First-principles data

Calculations on an O atom (bonded to 2 In and 1 Ga; 3.77 Å from the defect) at an O vacancy holding one H (charge +1; as H on metal; the missing O was bonded to 2 Ga and 1 Zn; nearest metals Ga at 1.8 Å, Ga at 2.0 Å, Zn at 2.7 Å, Zn at 2.9 Å and Zn at 3.2 Å) in a-InGaZnO4 (cooling rate 3 K/ps) with r²SCAN (remark: such values missed their lab check; a learned potential made the glass) yield a ¹⁷O QCC (C_Q) of 5.74 MHz and a quadrupolar asymmetry of 0.16.
With r²SCAN, we obtain for an O atom (bonded to 4 In; 3.65 Å from the defect) at interstitial H (charge -1; as a hydroxyl; nearest metals Zn at 2.7 Å, In at 2.8 Å, In at 2.8 Å, In at 2.8 Å and Zn at 2.9 Å) in amorphous phase of In-Ga-Zn-O with 5:1:3 cation stoichiometry (remark: such values missed their lab check; a learned potential made the glass; it may ionize in a larger cell; metals trap two of the electrons, and in HSE06 such forms are almost never as stable as charge +1; includes a lasting rearrangement of the glass) a ¹⁷O QCC (C_Q) of 2.09 MHz and a quadrupolar asymmetry of 0.57.